a-InGaZnO<sub>4</sub> (cooling rate 3 K/ps), 24 Ga atoms, no defects, quench #4 by r²SCAN (remark: not checked against measurements; a learned potential made the glass) => standard deviation over atoms of the initial-state Ga 1s shift 0.23 eV, lowest initial-state Ga 1s binding-energy shift (relative to their mean) -0.66 eV, highest initial-state Ga 1s binding-energy shift (relative to their mean) 0.41 eV